Calculated properties

r²SCAN+rVV10 predicts that perovskite PbTiO3 with 2 Zr for Ti in 8 formula units (one quasi-random cell, stress-free, space group P4mm, pseudocubic axes a ≤ b ≤ c) (remark: not checked against measurements; functionals give different forms of the perovskite cell; the cell is polar, so this may be a frozen ferroelectric's response; includes local shifts around the defects) has an ionic contribution to the polarization based on formal charges of 61.1 μC cm⁻². r²SCAN+rVV10 predicts that a (001) superlattice of perovskite SrTiO3 and SrHfO3 (1 and 3 cation planes in turn, stress-free, space group Pc, pseudocubic axes a ≤ b) (remark: not checked against measurements; the cell is polar, so this may be a frozen ferroelectric's response; omits the quantum motion that keeps real SrTiO3 non-polar) has an ionic contribution to the polarization based on formal charges of 7.1 μC cm⁻². r²SCAN+rVV10 gives NaTaO$_3$ perovskite ((110) film at +2% biaxial strain, space group Pna21, pseudocubic axes a ≤ b) (remark: not checked against measurements; functionals disagree on how polar it is; the cell is polar, so this may be a frozen ferroelectric's response; the soft mode is very sensitive to the pseudopotentials) an ionic contribution to the polarization based on formal charges of 8.1 μC cm⁻². LDA gives anatase TiO$_2$ co-doped with 2 In and 1 Mo on Ti sites per 16 formula units (lowest arrangement found, stress-free, space group P-4m2, the ideal anatase cell's axes a ≤ b) (remark: not checked against measurements; functionals disagree on whether it's polar; includes local shifts around the defects) an ionic contribution to the polarization based on formal charges of 0.0 μC cm⁻². r²SCAN+rVV10 predicts that rutile TiO2 with 2 Ga for Ti and 1 Mo for Ti in 16 formula units (lowest arrangement found, stress-free, space group Cm, the ideal rutile cell's axes a ≤ b) (remark: not checked against measurements; functionals disagree on whether it's polar; the cell is polar, so this may be a frozen ferroelectric's response; undoped rutile TiO2 comes out much too soft; includes local shifts around the defects) has an ionic contribution to the polarization based on formal charges of 5.7 μC cm⁻². PBEsol predicts that RbNbO$_3$ perovskite (stress-free, space group Amm2, pseudocubic axes a ≤ b ≤ c) (remark: not checked against measurements; the perovskite cell is probably only metastable; the soft mode is very sensitive to the pseudopotentials; the cell is polar, so this may be a frozen ferroelectric's response; one mode may be slightly unstable) has an ionic contribution to the polarization based on formal charges of 30.5 μC cm⁻².